We ran HSE06 hybrid DFT on a neutral copper vacancy defect (site 2 of 7) in orthorhombic AlCu14Au (Amm2, #38) (48-atom supercell, referenced to the pure elements) (remark: doubtful: it includes the strain energy of another functional's geometry) and found that its defect formation energy is 1.2 eV.
When monoclinic Mg2HgBe3Te6 (Cm, #8) is calculated with HSEsol (remark: doubtful), the mean electron mass is 0.40 electron masses.